Calculated properties

At the mBEEF level, Sc_Cu in copper(II) metasilicate (Pmma, No. 51) (x_Sc = 25%) (remark: not the ground state; doubtful: the moment doesn't fit the electron count, so bands are partly filled on this k-mesh) shows a total spin moment per cell of 1.278 Bohr magnetons and a maximum local spin moment of 0.679 Bohr magnetons.

At the DFT (LDA) level, Ir substituting for Si in SrSiO3 (Pm-3m) (1 in 8) shows a total spin moment per cell of 0.999 Bohr magnetons.